First-principles data

DFT-PBEsol predicts that Ru₂CuAl₆ (C2/m) (+1.2% uniaxial strain along [100]) has a density of states within about 0.2 eV of the Fermi level of 0.214 states/eV per atom, an energy relative to the unstrained cell of 1.152 meV/atom and a uniaxial stress, positive in tension of 2.266 GPa.